First-principles data

TaN(100) (cubic, clean, distorted), surface Ta atom (bonded to H and 5 N, and to Si of the adsorbate; 0.6 Å below the adsorbate-free surface's top heavy atom; one of 2 alike) beside reacted Si2H6 (split into 2 × SiH3 (on Ta)), surface concentration Γ = 0.65 nm⁻²; r2SCAN on r2SCAN+rVV10 geometries (remark: the thin slab distorts; the surface is metastable, as it has a lower form; other products may be lower); ground-state QTAIM charge of Ta: 1.77 e; q$_{Bader}$(Ta) with the core hole (hole charge included): 1.28 e; spread of initial-state Ta 4f7/2 binding-energy shifts over like sites (maximum minus minimum): 0.07 eV
α-cristobalite SiO$_{2}$(101) slab with single (Q3) silanols at a coverage of 4.9 nm⁻², Ta atom (in C6H19N3OTa; bonded to 3 N and O, and to O of the surface) of the adsorbed product of the step O-Ta(NMe2)4* + H2O → O-Ta(NMe2)3(OH)* + HNMe2 (earlier: Ta(NMe2)5 binds at O-H and loses NMe2 as HNMe2), surface concentration Γ = 0.61 nm⁻²; r2SCAN on r2SCAN+rVV10 geometries (remark: the product may have lower forms); ground-state QTAIM charge of Ta: 2.64 e; q$_{Bader}$(Ta) with the core hole (hole charge included): 2.40 e; Bader electrons gained by the adsorbate upon core-hole creation (overestimates the charge transfer): 0.20
clean Ta(110), surface Ta atom (bonded to 10 Ta, and to 2 Cl and Al of the adsorbate; 0.2 Å above the adsorbate-free surface's top heavy atom) beside reacted AlCl3 (split into Al (on Ta) and 3 × Cl (on Ta)), surface concentration Γ = 0.81 nm⁻²; r2SCAN on r2SCAN+rVV10 geometries (remark: other products may be lower); ground-state QTAIM charge of Ta: 0.38 e; q$_{Bader}$(Ta) with the core hole (hole charge included): -0.34 e
bare CoSi2(111), ending in a Si-Co-Si trilayer, Ta atom (bonded to 5 Cl, and to Co and 3 Si of the surface) of intact adsorbed TaCl5, coverage 0.91 per nm²; r2SCAN on r2SCAN+rVV10 geometries (remark: at best metastable, as a reacted form is lower); ground-state QTAIM charge of Ta: 2.17 e; q$_{Bader}$(Ta) with the core hole (hole charge included): 1.65 e; Bader electrons gained by the adsorbate upon core-hole creation (overestimates the charge transfer): 1.24